- wurtzite GaN (P63mc), B on Ga's site next to Ca on Ga's site, net spin 2 μB at charge +1 and 1 μB at charge 0: DD-r2SCAN (remark: the same atoms are lower as another defect) configuration coordinate displacement ΔQ for the +1/0 transition 1.93 amu^½ Å, maximum displacement of any atom between the q = +1 and q = 0 geometries 0.14 Å
- diamond cubic Si (Fd-3m), Bi on Si's site next to interstitial N, net spin 1 μB at charge +1 and 0 μB at charge 0: HSE06 hybrid DFT configuration coordinate displacement ΔQ for the +1/0 transition 4.15 amu^½ Å, maximum displacement of any atom between the q = +1 and q = 0 geometries 0.23 Å
- alpha-Al2O3, In_Al, spin state with total moment 0 μB for defect charge 0 and 1 μB for defect charge -1: HISS (remark: one charge is never the lowest (negative U)) configuration coordinate displacement ΔQ for the 0/-1 transition 2.69 amu^½ Å, maximum displacement of any atom between the q = 0 and q = -1 geometries 0.20 Å
- Ga1 P1, Rh_Ga, spin state with total moment 0 μB for defect charge +2 and 1 μB for defect charge +1: HISS configuration coordinate displacement ΔQ for the +2/+1 transition 2.13 amu^½ Å, maximum displacement of any atom between the q = +2 and q = +1 geometries 0.15 Å
- monoclinic HfO2, (Ti_Hf–Mg_Hf) defect complex, net spin moment: 0 μB for charge 0, 1 μB for charge -1, metastable defect configuration for charge 0: DD-r2SCAN (remark: may be a broken-symmetry spin state; one charge is never the lowest (negative U)) configuration coordinate displacement ΔQ for the 0/-1 transition 3.70 amu^½ Å, maximum displacement of any atom between the q = 0 and q = -1 geometries 0.17 Å
- Al1 As1, Vac_As, spin state with total moment 0 μB for defect charge +1 and 1 μB for defect charge 0: DD-r2SCAN (remark: one charge is never the lowest (negative U)) configuration coordinate displacement ΔQ for the +1/0 transition 4.75 amu^½ Å, maximum displacement of any atom between the q = +1 and q = 0 geometries 0.29 Å